Simulation summary

Q: What does DFT-r2SCAN give for Zr3Ac2O9 in P2/c (remark: without LO-TO splitting)?
A: The highest Γ-point phonon frequency is 814 1/cm.

Task: estimate the DFT-HSE06 result for NbTaO2Cl4 in Cm.
Answer: computed band gap 1.74 eV

Q: What does DFT-PBE give for AlPdZr4 in I422?
A: The formation energy is -0.40 eV per atom.

Task: estimate the the free ion's multiplets result for CaNd3ON3 in P4/mmm.
Answer: effective paramagnetic moment μ_eff of the isolated f-electron ion at 300 K 3.7 μ_B

Task: estimate the r2SCAN (on a learned potential's structures, which DFT didn't relax again where its forces were small, with any size correction from that potential's own relaxations) result for LiBF4 in I41/amd (ion: Li, by: vacancy, directions: 1).
Answer: activation energy for lithium vacancy hopping 0.12 eV

Q: What does r2SCAN+rVV10 give for WO(SeO3)2 in P1?
A: The formation energy is -1.32 eV per atom.

Task: estimate the r2SCAN+rVV10 result for RaAsS3 in P21/c.
Answer: total magnetic moment per atom 0.00 Bohr magnetons per atom

Q: What does a switching path give for Sn2Sr3GeTe6 in Pm?
A: The intrinsic coercive field is 3.8 MV/cm.

Q: What does LAK give for AlMg4LiP4 in C2/m?
A: The formation energy is -0.72 eV per atom.

Task: estimate the phonons alone in r2SCAN, at 300 K result for GaPtLi2 in F-43m.
Answer: electron λ_mfp (300 K, r2SCAN) 10.6 nm

Task: estimate the DFT-HSE06 result for Na2AgVSe4 in Pc.
Answer: computed smallest valence-to-conduction band separation at the same k-point 1.28 eV

Q: What does r2SCAN+rVV10 give for ZnCdBa4As4 in I222?
A: The ρ_calc is 5.45 g/cm³, the energy relative to competing phases is 25 meV/atom and the E_coh is 3.56 eV per atom.

Q: What does DFT-r2SCAN give for MgCaGe2N4 in I-4?
A: The ρ_calc is 4.43 g/cm³, the energy relative to competing phases is 66 meV/atom and the E_coh is 4.54 eV per atom.

Q: What does DFT-r2SCAN give for Ga7Zn2P9 in Imm2?
A: The ρ_calc is 4.12 g/cm³, the energy relative to competing phases is 72 meV/atom, the E_coh is 3.36 eV per atom and the density of states at the Fermi level is 0.29 per eV per atom.

Task: estimate the r2SCAN+rVV10 result for gallium arsenate in C2221.
Answer: total magnetic moment per atom 0.00 Bohr magnetons per atom

Task: estimate the DFT-HSE06 result for CsAlSi in P63/mmc.
Answer: computed smallest valence-to-conduction band separation at the same k-point 0.57 eV

Q: What does DFT-r2SCAN give for AlRbTe2 in C2/c?
A: The atomic volume is 39.4 Å³/atom.

Q: What does r2SCAN+rVV10 give for Sc2MgTe2Br4 in C2/m?
A: The conduction-band effective mass is 0.78 m_0.

Q: What does r2SCAN, from the optical spectrum give for ZnCd2Li2 in R-3m?
A: The plasma frequency of the Drude term is 7.45 eV.

Task: estimate the PBEsol, at 300 K with vibrations result for ScTcB2 in Pnma.
Answer: finite-temperature volume V at 300 K (DFT-PBEsol, vibrations included) 11.31 Å³/atom

Task: estimate the DFT-r2SCAN result for RuScB2 in Pnma.
Answer: total magnetic moment per atom 0.00 Bohr magnetons per atom

Q: What does r2SCAN+D4 give for Zn2Si2As3P in Fmm2?
A: The atomic volume is 20.5 Å³/atom.

Q: What does an independent-particle absorption spectrum (r2SCAN+rVV10, shifted to HSE06's gap) give for In2SiS3 in P-1?
A: The refractive-index anisotropy at 589 nm is 0.738, the real part of the complex refractive index at 589 nm is 3.45 and the computed optical absorption edge minus bandgap is 0.30 eV.

Task: estimate the anisotropic Eliashberg theory in PBEsol result for Th2Ni2SnBi in P-4m2.
Answer: T_c obtained by solving the anisotropic Eliashberg equations 0.3 K